ordered Ba$_{0.5}$Sr$_{0.25}$Ca$_{0.25}$Se$_{0.5}$S$_{0.5}$ (space group P2/m)
functional: AM05
remark: doubtful: it includes the strain energy of another functional's geometry
energy of mixing from Ba2SrCaSe4 and Ba2SrCaS4 in the P2/m structure: 7.967 meV/atom